First-principles data

Compound & Case & Method & Remark & Result \\
\hline
substrate-free HfO$_{2}$ film 5 cation layers thick, cut parallel to the (101) plane of the tetragonal P42/nmc crystal & Miller indices referred to a 3.6 × 3.6 × 5.2 Å cell, NH substituted for O, 2 per 45 Å² surface cell on each side & r2SCAN on r2SCAN+rVV10 geometries & not checked against measurements; it may have no barrier to the lower form; only metastable & surface energy (mean of both faces, relative to the crystal and free NH3 and H2O at 0 K) 2.0 J/m²; energy relative to the bulk monoclinic (P21/c) phase and free NH3 and H2O at 0 K 712.4 meV per cation; energy change from the bare film (per O replaced by NH, taking up NH3 and giving off H2O, negative if favorable) 0.989 eV \\
free-standing ZrO$_{2}$ slab (parent phase: monoclinic P21/c, orientation: (100), cation layers: 6) & with 1 × (2 N in place of 3 O) per side per cell, in-plane cell area 28 Å² & r2SCAN+rVV10 & not checked against measurements & surface energy (mean of both faces, relative to the crystal and free NH3 and H2O at 0 K) 4.9 J/m²; energy relative to the bulk monoclinic (P21/c) phase and free NH3 and H2O at 0 K 1403.0 meV per cation; energy change from the bare film (per 3 O replaced by 2 N, taking up NH3 and giving off H2O, negative if favorable) 5.046 eV; magnitude of the difference between its faces' vacuum levels 0.00 eV; change in ionisation energy from the bare film (from the bulk band edge, mean of both faces) -1.86 eV \\
polar o-phase (Pca21) Hf$_{0.5}$Zr$_{0.5}$O$_{2}$ (010) film with 6 layers of metal ions and vacuum on both sides & polarization along c, alternating Hf and Zr planes, 2 O replaced by NH per 27 Å² cell on each surface & PBEsol on r2SCAN+rVV10 geometries & not checked against measurements & surface energy (mean of both faces, relative to the crystal and free NH3 and H2O at 0 K) 2.7 J/m²; energy relative to the bulk monoclinic (P21/c) phase and free NH3 and H2O at 0 K 814.8 meV per cation; energy of the crystal that it was cut from relative to the bulk monoclinic (P21/c) phase 55.2 meV per cation; energy change from the bare film (per O replaced by NH, taking up NH3 and giving off H2O, negative if favorable) 0.783 eV \\